{"formula": "w-aluminum nitride", "case": "Si dopant on an Al site neighboring an Y dopant on an Al site, charge 0, C1 symmetry", "xc": "PBEsol at r2SCAN's lattice", "interatomic distance d_Si–N from the defect Si, averaged over 3 adjacent N atoms [Å]": 1.793}